Computed values

Pd9In2Sn [P-3m1], on the lattice of Ag9In2Sn by DFT (r2SCAN) → computed electronic band gap 0.00 eV